DFT results

According to DFT-r2SCAN, Nb2C in P42/mnm has a magnetic moment of 0.0 μB per atom.

At the DFT-r2SCAN level, HfMoTc2 in Fm-3m shows a magnetic moment of 0.0 μB per atom.

At the DFT-r2SCAN level, Pr2BiO2 in I4/mmm (remark: 4f moments left out) shows a magnetic moment of 0.0 μB per atom.

According to DFT-r2SCAN, Mg$_3$Se$_2$S in Cc has a magnetic moment of 0.0 μB per atom.

According to DFT-r2SCAN, Cs2Mg3H8 in C2/m has a magnetic moment of 0.0 μB per atom.

According to r2SCAN+rVV10, graphite (C) in P63/mmc has a magnetic moment of 0.0 μB per atom.

At the DFT-r2SCAN level, Ti4AlC3 in P63/mmc shows a magnetic moment of 0.0 μB per atom.

At the DFT-r2SCAN level, AuBe5-type ZrNi$_5$ shows a magnetic moment of 0.3 μB per atom.